Calculated properties

1. Zn4SeS3 in P-43m, Hf on Zn's site, an ordered alloy, with the pure elements as reservoirs: hybrid DFT (HSE06) (remark: a hybrid suits this metal reservoir poorly; not checked against measurements) midgap formation energy 0.09 eV, favored charge state for the Fermi level at the gap center 2 e, defect formation energy at the valence band maximum (q = +2) -2.94 eV, defect formation energy at the valence band maximum (q = +1) -0.93 eV, defect formation energy at the valence band maximum (q = 0) 1.73 eV
2. gaseous Pt(OAc)2, name: bis(acetato)platinum: binary-encounter-Bethe (BEB) theory on Hartree-Fock orbitals with an ωB97M-V threshold (remark: not checked against measurements) total ionization cross section at an incident electron energy of 10 eV 0.0974 Å²
3. OH-terminated m-ZrO₂(1̄11) (4.5 bridging OH nm⁻²), surface O atom (bonded to 3 Zr, and to C of the adsorbate; 0.6 Å below the adsorbate-free surface's top heavy atom) beside intact adsorbed hexafluorobutadiene, adsorbate coverage of 0.75 per nm²: HSE06 ΔSCF on r2SCAN+rVV10 geometries (remark: its lab check passed, but had no case like this) O 1s core ionization energy (relative to the vacuum level of the surface with no adsorbate, calibrated using one experimental peak) 536.84 eV, O 1s BE shift from the substrate signal 2.21 eV
4. surface-hydroxylated bixbyite-structured In₂O₃(111) bearing 3.4 bridge-bonded OH per nm², C atom (in C2H6Ga; bonded to 3 H and Ga; C-Ga 1.97 Å) of the adsorbed product of the step O-H* + GaMe3 → O-GaMe2* + CH4, adsorbate coverage of 0.56 per nm²: r2SCAN+rVV10 (remark: the product may have lower forms) shortest C–H bond 1.09 angstrom, largest bonded C–H distance 1.10 angstrom, vertical offset Δz from the highest non-H atom of the pre-adsorption surface 2.3 angstrom
5. 2H-WSe₂ in P6₃/mmc, #194, Re replacing W, net magnetization 1 μB (q = 0), 0 μB (q = -1): DD-r2SCAN (remark: probably too deep) acceptor ionization energy (0/−1) 1.40 eV, (0/−1) acceptor level below the conduction band 0.04 eV
6. bare anatase TiO2(101), ordered monolayer of the alcohol C10H5F17O (R-OH → RO* + H*, R = 1H,1H,2H,2H-perfluorodecyl, H* on a surface anion), 2.58 molecules per nm², 1 per cell: rev-vdW-DF2 (remark: not checked against measurements; protons moved, so the layer isn't quite the equation's product) energy of reaction per attached molecule starting from the unfunctionalised substrate and the gas (negative if downhill) -1.66 eV, area-normalised energy of reaction between the uncoated substrate and the vapour (negative when exothermic) -4.3 eV/nm²
7. amorphous oxide of In and Ga in the atomic ratio 3:1, O atom (bonded to 2 In and 1 Ga; 3.34 Å from the defect) at an O vacancy (charge +2; the missing O was bonded to 2 In and 1 Ga; nearest metals Ga at 2.1 Å, In at 2.5 Å, In at 2.7 Å, In at 3.1 Å and In at 3.2 Å): HSE06 on r2SCAN geometries (remark: such values missed their lab check; a learned potential made the glass) electric quadrupole coupling constant C_Q of the O-17 nucleus 5.52 MHz
8. O vacancy near the o-HfO₂(100)/a-SiO₂ interface, 0.7 Å into the orthorhombic HfO2 from interface 1, at a site bonded to 2 Hf, Fermi level at the VBM of orthorhombic HfO2, against O2 molecules: DFT (r2SCAN) (remark: one site in one model; not checked against measurements) defect formation energy in charge state +1 2.68 eV, defect formation energy in charge state 0 6.81 eV